Calculations on Hf_1 on Mo(211) with r²SCAN+rVV10 (remark: the slab's magnetism may be an artefact) yield a ΔE_ex (exchange with a surface atom) of -0.130 eV. Calculations on a single W adatom on Cu(100) with Au in a quarter of its top layer with r²SCAN+rVV10 (remark: a lower site may have been missed; the adatom is metastable, as it's lower once it enters or rearranges the surface; the adatom is partly embedded, or the surface buckles under it; functionals disagree on its spin; the added element's arrangement is assumed) yield a ΔE_ex (exchange with a surface atom) of -1.630 eV.